First-principles data

GGA-PBEsol predicts that SrAu3Al2 [P6/mmm, No. 191] has an energy of formation of -0.6 eV/atom.
LDA gives Cr2Ga2SeS5 [Cm] (spins ferromagnetic) a net moment of 0.6 μB/atom.